r2SCAN+rVV10 run on RbAgAu₂Te₂ (Cmme) finished: net spin moment = 0.00 μB/atom
DFT-r2SCAN run on NaAuS₂ (P4/mbm) finished: net spin moment = 0.00 μB/atom
r2SCAN+U run on SrFe₂O₄ (P2/c) finished: net spin moment = 0.00 μB/atom
DFT-r2SCAN run on Ra2ScNbO6 (Pma2) finished: net spin moment = 0.00 μB/atom
DFT-r2SCAN run on Sr₄MnFeN₄ (Cm) finished: net spin moment = 0.00 μB/atom
DFT-r2SCAN run on MgPd₂Al (Fm-3m) finished: net spin moment = 0.00 μB/atom
DFT-r2SCAN run on BaNiSe₂ (P4/nmm) finished: net spin moment = 0.00 μB/atom
DFT-r2SCAN run on NaLuSe₂ (P6₃/mmc) finished: net spin moment = 0.00 μB/atom
DFT-r2SCAN run on Co3NiB4 (Pmm2) finished: net spin moment = 0.00 μB/atom
r2SCAN+rVV10 run on CaSiS₃ (P2₁2₁2₁) finished: net spin moment = 0.00 μB/atom
r2SCAN+rVV10 run on Ra2HgBr6 (Fm-3m) finished: net spin moment = 0.00 μB/atom
r2SCAN+rVV10 run on Ba₂LaGaS₅ (Ima2) finished: net spin moment = 0.00 μB/atom
DFT-r2SCAN run on Ta₃GeC (Cmcm) finished: net spin moment = 0.00 μB/atom
DFT-PBE run on CaPdPb (Pnma) finished: net spin moment = 0.00 μB/atom
r2SCAN+U run on NaFeGeO₄ (Pc) finished: net spin moment = 0.00 μB/atom
DFT-r2SCAN run on CrTiO₄ (I4₁md) finished: net spin moment = 0.33 μB/atom
r2SCAN+U run on FeThI₄Br₂ (C2/m) finished: net spin moment = 0.00 μB/atom
DFT-r2SCAN run on magnesium orthotitanate (Pbam) finished: net spin moment = 0.00 μB/atom
DFT-r2SCAN run on Ni₉RhIr₂ (C2/m) finished: net spin moment = 0.79 μB/atom
r2SCAN+rVV10 run on NaNi₂CoO₆ (C2/m) finished: net spin moment = 0.00 μB/atom
DFT-PBE run on MnCo₂RhP₂ (Pmn2₁) finished: net spin moment = 0.65 μB/atom
DFT-HSE06 run on orthorhombic LuAP finished: net spin moment = 0.00 μB/atom
DFT-r2SCAN run on YScMgCd (F-43m) finished: net spin moment = 0.07 μB/atom
r2SCAN+rVV10 run on TaO₂Cl₂ (Cccm) finished: net spin moment = 0.00 μB/atom
r2SCAN+rVV10 run on CaV2O6 (C2/m) finished: net spin moment = 0.00 μB/atom
r2SCAN+U run on NiRh2O6 (P42/mnm) finished: net spin moment = 0.12 μB/atom
r2SCAN+U run on CsCoFeO₄ (P6₃) finished: net spin moment = 0.00 μB/atom
DFT-r2SCAN run on LiGaSi2O6 (C222) finished: net spin moment = 0.00 μB/atom
r2SCAN+rVV10 run on CsTlF₂ (R-3m) finished: net spin moment = 0.00 μB/atom
DFT-r2SCAN run on Fe₁₁Co₃Ir₂ (P4/mmm) finished: net spin moment = 2.37 μB/atom
DFT-r2SCAN run on Y2MnCo3 (C2/m) finished: net spin moment = 1.07 μB/atom
DFT-r2SCAN run on CsKPb₂F₆ (I-42m) finished: net spin moment = 0.00 μB/atom